First-principles data

rhombohedral nickel dioxide [R3̄m] by r²SCAN+U+rVV10 => mean Bader basin volume V_Bader of Ni 6.7 Å3, mean Bader basin volume V_Bader of O 12.6 Å3